{"compound": "Nb2MnSi6(001) surface", "space_group": "C222", "system": "19.6 Å thick film", "method": "GGA-PBE", "calculated band gap [eV]": 0.00}
{"compound": "Li6Cl4IBr", "space_group": "Cmmm", "method": "PET-OMat-S (machine-learned potential)", "highest zone-centre vibration of the computed cell [cm⁻¹]": 347.6}